GGA-PBE predicts that a rutile-type IrO$_2$(1 0 0) slab (4.5 Å film) has a γ$_{surf}$ of 1.79 J/m^2. PET-OMat-S (machine-learned potential) predicts that the (11-20) surface of HfTaN2 [P-6m2] (6.1 Å film) has a γ$_{surf}$ of 2.04 J/m^2. WC gives a tetragonal LaOCl(1 0 0) slab [#129] (4.1 Å film) (remark: doubtful: it includes the strain energy of another functional's geometry) a γ$_{surf}$ of 0.56 J/m^2. PET-MAD-S 1.6 (machine-learned potential) predicts that a beta-Si$_3$N$_4$(0001) slab (7.3 Å film) has a γ$_{surf}$ of 3.00 J/m^2. Experimentally, Si3N4 (phase not stated) has a mean surface energy of 1.8 J/m² (powder, clean, not oxidised). MACE-MPA-0 (machine-learned potential) predicts that the (001) surface of Co2NiSi6 [Immm] (16.8 Å film) has a γ$_{surf}$ of 1.52 J/m^2. DFT-LDA predicts that a trigonal ordered Cd$_{0.5}$Hg$_{0.5}$S$_{0.5}$Te$_{0.5}$(11-20) slab [#156] (6.5 Å film) has a γ$_{surf}$ of 0.28 J/m^2. SevenNet-l3i5 (machine-learned potential) predicts that the (110) surface of Heusler TiFe2Sn [Fm-3m] (10.5 Å film) has a γ$_{surf}$ of 1.23 J/m^2. GGA-PBEsol predicts that a trigonal As1 Ga2 N1(11-20) slab [#156] (5.4 Å film) has a γ$_{surf}$ of 0.45 J/m^2.